Calculated properties

r²SCAN on HSE06 geometries gives Rh on C's site in C (Fd-3m) (charge 0, spin 1/2, about C3v symmetry, nucleus: C with 3 C at 1.49 Å and 1 Rh at 1.83 Å, with the most spin) a net spin within the atom's Voronoi cell of 0.336 electrons.